crystal	symmetry	system	method	remark	result
rhombohedral Bi₂S₂Te	R3m, rhombohedral	2D sheet, number of layers: 2	HSE06+D3	-	mean NN distance 2.882 angstrom; out-of-plane distance between the outermost atoms 16.65 angstrom; mean interlayer spacing ⟨d⟩ 9.873 angstrom
tetragonal HfZrNb₂Sn₂	I4mm, tetragonal	neutral Nb antisite on the Sn site (Nb_Sn) (next to 1 Hf, 4 Nb and 4 Zr), 30 atoms per supercell	HSE06	-	near-Fermi-level density of states (DOS, window half-width ≈ 0.4 eV) 0.488 states/eV per atom
V4W3Mn	P4/mmm	(110) surface, 4.2 Å film	PBEsol	-	workfunction 4.75 eV
Pt6Ag5	C2/m	(100) surface, 22.1 Å film	vdW-DF-C09	doubtful: it includes the strain energy of another functional's geometry	E_surf 2.34 J/m^2